DFT results

## Ru(0001) surface with a monolayer of hydrogen adsorbed at fcc hollow sites, surface Ru atom (bonded to 2 H and 9 Ru; level with the adsorbate-free surface's top heavy atom; one of 3 alike) beside reacted SiMe2(NMe2)2 (turned into C6H19N2Si (with H from the slab, with no bond to the surface)), coverage 0.99 per nm²
r2SCAN+rVV10 results
remark: other products may be lower
interatomic distance between bonded Ru and H atoms: 1.87 Å
Ru-Ru bond length (min): 2.60 Å
Ru-Ru bond length (max): 2.73 Å